First-principles data

formula; symmetry; system; functional; remark; E_surf [J/m^2]
NbNiAs; Pnma; (001) facet, 10.8 Å film; hybrid DFT (HSE06); doubtful: it includes the strain energy of another functional's geometry; 1.98
Ti4Nb4Ir; I4/mmm; (100) surface, 9.6 Å film; r2SCAN+SOC; doubtful: it includes the strain energy of another functional's geometry; 2.01
K2AuAgO4; Amm2; (010) facet, 6.4 Å film; MACE-MPA-0 (machine-learned potential); -; 0.25
Ti4InGeN2; P-6m2; (11-20) facet, 6.0 Å film; r2SCAN+SOC; doubtful: it includes the strain energy of another functional's geometry; 1.89
LaPtPdIn; P-6m2; (11-20) facet, 11.5 Å film; DFT (PBEsol); -; 1.17
IrCu3; R-3m; (11-20) facet, 7.8 Å film; hybrid DFT (HSE06); doubtful: it includes the strain energy of another functional's geometry; 2.00
Ag4Zn5Al; P4/mmm; (101) surface, 11.0 Å film; hybrid DFT (HSE06); doubtful: it includes the strain energy of another functional's geometry; 0.78
InGaP2; R-3m; (11-20) facet, 9.9 Å film; MACE-MPA-0 (machine-learned potential); -; 0.55
V4Pt5Au; P4/mmm; (110) facet, 7.6 Å film; DFT-LDA; doubtful: it includes the strain energy of another functional's geometry; 3.08
ZrCo4Ge6; I-42m; (001) facet, 8.5 Å film; N12; doubtful: it includes the strain energy of another functional's geometry; 1.53
Fe9Ge; C2/m; (010) facet, 6.0 Å film; MACE-MPA-0 (machine-learned potential); -; 2.28
AgTl2CrCl6; C2/m; (010) facet, 13.8 Å film; PET-OMat-S (machine-learned potential); -; 0.12
Sc3Ga4Ge2; P-62m; (10-10) facet, 11.9 Å film; PET-MAD-S 1.6 (machine-learned potential); -; 0.91
CdGeN2; Pna21; (010) surface, 10.3 Å film; PET-OMat-S (machine-learned potential); -; 1.32
Sc2GaSn3; I4_1/amd; (001) facet, 7.5 Å film; DFT (PBEsol); -; 1.08
YGeS; I4/mmm; (100) facet, 5.6 Å film; HISS; doubtful: it includes the strain energy of another functional's geometry; 1.17
WTi2VC4; C2/m; (010) surface, 6.0 Å film; hybrid DFT (HSE06); doubtful: it includes the strain energy of another functional's geometry; 3.44
Fe2Co2Al; R-3m; (0001) facet, 8.3 Å film; EAM (force field); -; 2.14
Nb2Pd; I4/mcm; (101) facet, 9.9 Å film; PET-MAD-S 1.6 (machine-learned potential); -; 2.23
CsNa2TaS4; I-42m; (100) surface, 10.8 Å film; DFT (r2SCAN); -; 0.27
Sc2TiB6; P6/mmm; (10-10) facet, 13.9 Å film; hybrid DFT (HSE06); doubtful: it includes the strain energy of another functional's geometry; 3.21
CrGeO4; I4_1md; (110) facet, 6.6 Å film; hybrid DFT (HSE06); doubtful: it includes the strain energy of another functional's geometry; 1.28
BaAuGa; P2_13; (001) facet, 13.8 Å film; DFT (r2SCAN); -; 0.77
La6SbBi5; C2/m; (010) facet, 20.8 Å film; hybrid DFT (HSE06); doubtful: it includes the strain energy of another functional's geometry; 0.93
In3P2Sb; Cmc2_1; (110) facet, 4.2 Å film; DFT (PBEsol); -; 0.44
HfPdAu2; Pmmn; (001) facet, 20.0 Å film; HISS; doubtful: it includes the strain energy of another functional's geometry; 1.51
Sc6C2Bi3; I4/mmm; (101) facet, 4.3 Å film; r2SCAN+SOC; doubtful: it includes the strain energy of another functional's geometry; 0.97
Bi2Pd; Fm-3m; (110) surface, 14.3 Å film; DFT (PBEsol); -; 0.66
Y2Ni2Te; P-6m2; (11-20) facet, 6.0 Å film; hybrid DFT (HSE06); doubtful: it includes the strain energy of another functional's geometry; 1.07
TaMoNiAl; F-43m; (110) facet, 4.3 Å film; HISS; doubtful: it includes the strain energy of another functional's geometry; 2.34
CoPtSi2; P2_1; (001) facet, 9.4 Å film; MACE-MPA-0 (machine-learned potential); -; 1.25
MnPt2Zn8; Immm; (010) facet, 10.5 Å film; DFT (PBEsol); not the ground state; 1.09